Calculated properties

HSE06 run on MgSc2In (Cmcm), neutral Sc-on-In antisite, 32-atom cell, from the pure elements (remark: doubtful: it includes the strain energy of another functional's geometry) finished: formation energy E_f = 2.1 eV
HSE06+D3 run on HfSSe (Cm, No. 8), atomically thin sheet, 1 monolayer finished: energy of cleavage = 0.2 J m-2
r²SCAN run on K₂FeGeTe₄ (I-42m, No. 121), substitutional Cr impurity at the Fe site (CrFe), 1/4 substitution finished: a-axis length = 8.592 Å, lattice constant c = 7.133 Å, relative change in volume per atom = 0.074 %
r²SCAN+D3(BJ) run on HfTiSnS₆ (Cm, No. 8), neutral F in an interstitial position (Fᵢ), 27 atoms per supercell finished: largest atomic shift in the host crystal = 1.630 Å
r²SCAN run on LaPt₂Zn₂ (P4/mmm, No. 123), neutral Pt-site vacancy (VPt), 30 atoms per supercell finished: average outward displacement of the defect's nearest neighbors = -0.036 Å, largest atomic shift in the host crystal = 0.095 Å
PBEsol run on LiAg₂SbSe₄ (I-4, No. 82), substitutional Cd impurity at the Ag site (CdAg) (site 2 of 2), 1/8 substitution (remark: doubtful) finished: cell spin magnetic moment = 0.253 μ_B, highest spin magnetic moment among all atomic sites = 0.013 μ_B
PBEsol run on YCo₂Zn (R3m, No. 160), neutral antisite Zn on the Co sublattice (ZnCo) (site 1 of 2), 32-atom supercell, elemental reference states finished: formation energy E_f = -0.1 eV
WC run on LaCoSb₂ (P4/nmm, No. 129), (101)-oriented surface, film 11.9 angstroms in thickness finished: magnetic moment per atom = 0.1 Bohr magnetons per atom
LDA run on Pb₂SeTe (C2/m, No. 12) finished: volume per atom = 30 Å3/atom
r²SCAN+D3(BJ) run on ZrSnS₂Se₂ (P-3m1, No. 164), substitutional Sb impurity at the Sn site (SbSn), 1/4 substitution finished: a-axis length = 3.737 Å, lattice constant c = 12.05 Å, average bond length at the dopant site (6 nearest neighbors) = 2.647 Å, relative change in volume per atom = 0.620 %
PET-OMAD-S (machine-learned potential) run on Ti4MoIr3 (I4/mmm) finished: volume per atom = 15 Å3/atom
r²SCAN run on YScSe2 (P-3m1), neutral Se vacancy, 36-atom cell finished: average outward displacement of the defect's nearest neighbors = -0.043 Å, largest atomic shift in the host crystal = 0.065 Å
r²SCAN run on MgHgSe₂ (P2₁/m, No. 11), substitutional Li impurity at the Hg site (LiHg), 25% Li doping finished: a-axis length = 3.862 Å, b-axis lattice constant = 6.921 Å, lattice constant c = 7.218 Å, average bond length at the dopant site (3 nearest neighbors) = 2.436 Å, relative change in volume per atom = -2.506 %
r²SCAN run on Ba2ZnO3 (C2/c), Pt substituting for Zn, 1 in 4 finished: calculated largest eigenvalue gap in the neighborhood of the Fermi level = 1.812 eV, calculated HOMO-LUMO gap = 1.812 eV
HSE06 run on MgGa2SnAs4 (I-42m), Hg substituting for Ga, 1 in 10 (remark: doubtful: it includes the strain energy of another functional's geometry) finished: energy of substitution = 1.8 eV
HSE06 run on B1 ZrN finished: density of states within about 0.4 eV of the Fermi energy = 0.279 states/eV per atom
v2-sregTM run on isoferroplatinum (FePt₃), substitutional Sc impurity at the Pt site (ScPt), 4.17% Sc doping (remark: not the ground state) finished: density of states within about 0.4 eV of the Fermi energy = 0.868 states/eV per atom, spin polarisation of the electronic states near the Fermi level = -35.57 %, cell spin magnetic moment = 33.48 μ_B, highest spin magnetic moment among all atomic sites = 3.297 μ_B
WC run on BaCu₂P₄ (Fddd, No. 70), substitutional O impurity at the P site (OP), 1/24 substitution finished: density of states within about 0.4 eV of the Fermi energy = 0.183 states/eV per atom
PBEsol run on rutile NiF₂, substitutional In impurity at the Ni site (InNi), 1/8 substitution (remark: doubtful: the moment doesn't fit the electron count, so bands are partly filled on this k-mesh) finished: cell spin magnetic moment = 1.499 μ_B, highest spin magnetic moment among all atomic sites = 1.553 μ_B
r²SCAN run on Ti₃GaC (Cmmm, No. 65), neutral interstitial Ti (Tiᵢ), 30-atom supercell, elemental reference states finished: formation energy E_f = 2.4 eV
rSCAN run on Ta₄AuC₂P (P-6m2, No. 187), neutral antisite C on the Au sublattice (CAu), 32-atom supercell, elemental reference states (remark: doubtful: it includes the strain energy of another functional's geometry) finished: formation energy E_f = 3.1 eV
r²SCAN run on La₂PtAl₃ (R-3m, No. 166), neutral La-site vacancy (VLa), 24-atom supercell, elemental reference states finished: formation energy E_f = 2.4 eV
LDA run on MnSbSe2Br (Pnma), (010) surface, 7.9 Å film (remark: not the ground state) finished: highest spin magnetic moment among all atomic sites = 4.618 μ_B
r²SCAN+D3(BJ) run on SnNbVS6 (P3m1), P substituting for S (site 5 of 6), 4.17% P finished: average bond length at the dopant site (3 nearest neighbors) = 2.466 Å